First-principles data

Crystal	Space group	System	Method	Remark	Result
HfVNb2N4	P2/m	-	SevenNet-0 (machine-learned potential)	-	lowest optical phonon at the zone centre (negative if imaginary) -125.8 cm⁻¹
WMoS2Se2	Cm	+0.75% biaxial strain in the (100) plane	PBE+D3(BJ)	doubtful	mean electron mass 0.63 m_e
NbPdGe	P4/nmm	-	WC	-	density of states within about 0.2 eV of the Fermi level 0.670 states/eV per atom
CaAg	Cmcm	-	SCAN	-	mean Fermi velocity 5.834 10⁵ m/s